{"formula": "Rh3Li5O8", "sg": "#2", "xc": "r2SCAN meta-GGA", "Bader partial charge averaged over Li sites [e]": 0.91, "Bader partial charge averaged over Rh sites [e]": 1.48, "Bader partial charge averaged over O sites [e]": -1.12}
{"formula": "CuMn2Ti3(PO4)6", "sg": "P1", "xc": "r²SCAN+U", "Bader partial charge averaged over Cu sites [e]": 1.40, "Bader partial charge averaged over Mn sites [e]": 1.64, "Bader partial charge averaged over Ti sites [e]": 2.49, "Bader partial charge averaged over P sites [e]": 3.90, "Bader partial charge averaged over O sites [e]": -1.48}
{"formula": "SnRb2O2", "sg": "#19", "xc": "r2SCAN meta-GGA", "Bader partial charge averaged over Rb sites [e]": 0.81, "Bader partial charge averaged over Sn sites [e]": 1.15, "Bader partial charge averaged over O sites [e]": -1.38}
{"formula": "PrHo3S6", "sg": "P21/m", "xc": "r2SCAN meta-GGA", "Bader partial charge averaged over Pr sites [e]": 1.98, "Bader partial charge averaged over Ho sites [e]": 1.98, "Bader partial charge averaged over S sites [e]": -1.32}
{"formula": "ZnIrTa", "sg": "#63", "xc": "r2SCAN meta-GGA", "Bader partial charge averaged over Ta sites [e]": 1.57, "Bader partial charge averaged over Ir sites [e]": -1.74, "Bader partial charge averaged over Zn sites [e]": 0.17}
{"formula": "NiY2RaO5", "sg": "#71", "xc": "r²SCAN+U", "Bader partial charge averaged over Ra sites [e]": 1.57, "Bader partial charge averaged over Y sites [e]": 2.18, "Bader partial charge averaged over Ni sites [e]": 1.24, "Bader partial charge averaged over O sites [e]": -1.44}
{"formula": "ThPtRa2O6", "sg": "#225", "xc": "r2SCAN meta-GGA", "Bader partial charge averaged over Ra sites [e]": 1.61, "Bader partial charge averaged over Pt sites [e]": 1.60, "Bader partial charge averaged over Th sites [e]": 2.63, "Bader partial charge averaged over O sites [e]": -1.24}
{"formula": "U2Co3Si5", "sg": "Ibam", "xc": "r2SCAN meta-GGA", "Bader partial charge averaged over U sites [e]": 1.52, "Bader partial charge averaged over Co sites [e]": -0.77, "Bader partial charge averaged over Si sites [e]": -0.15}
{"formula": "In2Sr5As6", "sg": "#55", "xc": "r²SCAN+rVV10", "Bader partial charge averaged over Sr sites [e]": 1.42, "Bader partial charge averaged over In sites [e]": 0.57, "Bader partial charge averaged over As sites [e]": -1.37}
{"formula": "Co11TiY", "sg": "#44", "xc": "r2SCAN meta-GGA", "Bader partial charge averaged over Y sites [e]": 1.68, "Bader partial charge averaged over Ti sites [e]": 1.35, "Bader partial charge averaged over Co sites [e]": -0.28}
{"formula": "Ga2InAg2", "sg": "#194", "xc": "r2SCAN meta-GGA", "Bader partial charge averaged over Ag sites [e]": -0.47, "Bader partial charge averaged over In sites [e]": 0.52, "Bader partial charge averaged over Ga sites [e]": 0.21}
{"formula": "AlTi4Ge7", "sg": "#119", "xc": "r2SCAN meta-GGA", "Bader partial charge averaged over Ti sites [e]": 1.26, "Bader partial charge averaged over Al sites [e]": 1.05, "Bader partial charge averaged over Ge sites [e]": -0.87}